Computed values

At the HSE06 + spin-orbit coupling level, mobile electrons in ordered Mg0.5Cd0.5Te (Pmc21, orthorhombic) shows a S at carrier concentration 1e+18 cm⁻³ and T = 900 K of -404 μV K⁻¹, a S at carrier concentration 1e+19 cm⁻³ and T = 900 K of -216 μV K⁻¹ and a S at carrier concentration 1e+20 cm⁻³ and T = 900 K of -90 μV K⁻¹. According to r2SCAN+rVV10, RbSe2Tb (R-3m, rhombohedral) has a ΔE_f of -2.0 eV per atom.